Computed values

P-4m2 phase of GaAlAs2 in which magnesium substitutes for 12.5% of the aluminum atoms (1.4×10²¹ dopants per cm³), ordered alloy, periodically repeated neutral dopants, lattice constants fixed at the undoped r2SCAN values / DFT (r2SCAN) (remark: the same calculation in HSE06 missed its lab check) / change from spin-orbit coupling in the optical effective mass (undoped host with as many holes in rigid bands) 19 %
2H-CdSe (P6₃mc) with Ga substituting for 2.78% of the Cd, 4.9×10²⁰ cm⁻³, periodic impurities in the neutral charge state, lattice vectors from r2SCAN+rVV10 before doping / DFT (r2SCAN) (remark: the same calculation in HSE06 missed its lab check) / change from spin-orbit coupling in the optical effective mass (undoped host with as many electrons in rigid bands) 0.0 %
ZnSe (F-43m) with Li on 6.25% of the Zn sites (1.4×10²¹ cm⁻³), periodic array of neutral dopants, at the undoped r2SCAN lattice / DFT (r2SCAN) (remark: the same calculation in HSE06 missed its lab check) / change from spin-orbit coupling in the optical effective mass (undoped host with as many holes in rigid bands) 26 %
Si3Ge (P-4m2) with Al on 0.521% of the Si sites (1.9×10²⁰ cm⁻³), ordered alloy, periodic array of neutral dopants, site beside 2 Si and 2 Ge, at the undoped r2SCAN lattice, site symmetry mm2 / DFT (r2SCAN) (remark: the same calculation in HSE06 missed its lab check; another form is close in energy, and other methods may prefer it) / change from spin-orbit coupling in the optical effective mass (undoped host with as many holes in rigid bands) 13 %
GaAlAs2 (P-4m2) doped with magnesium to 6.8×10²⁰ cm⁻³ (6.25% of the gallium sites), ordered alloy, periodically repeated neutral dopants, lattice constants fixed at the undoped r2SCAN values / DFT (r2SCAN) (remark: the same calculation in HSE06 missed its lab check) / change from spin-orbit coupling in the optical effective mass (undoped host with as many holes in rigid bands) 23 %
In2O3 in the Ia-3 structure with 3.12% substitution of In by P (9.5×10²⁰ cm⁻³), periodic array of neutral dopants, site beside 6 O, at the undoped r2SCAN lattice, site symmetry 2 / DFT (r2SCAN) (remark: the same calculation in HSE06 missed its lab check) / change from spin-orbit coupling in the optical effective mass (undoped host with as many electrons in rigid bands) 0.0 %
GaSb (space group F-43m) doped with Ge to 1.1×10²¹ cm⁻³ (6.25% substitution of Sb), periodic impurities in the neutral charge state, lattice vectors from r2SCAN+rVV10 before doping / DFT (r2SCAN) (remark: the same calculation in HSE06 missed its lab check) / change from spin-orbit coupling in the optical effective mass (undoped host with as many holes in rigid bands) 29 %
α-Ga2O3 (R-3c) with Nb on 3.12% of the Ga sites (1.3×10²¹ cm⁻³), periodic array of neutral dopants, at the undoped r2SCAN lattice / DFT (r2SCAN) (remark: the same calculation in HSE06 missed its lab check; dopant states pin the Fermi level, so the carrier count is an estimate) / change from spin-orbit coupling in the optical effective mass (undoped host with as many electrons in rigid bands) 0.0 %